vdW-DF3-opt1 gives La2Rh3Hg (R-3m) a mean atomic volume of 19.8 Å³ per atom.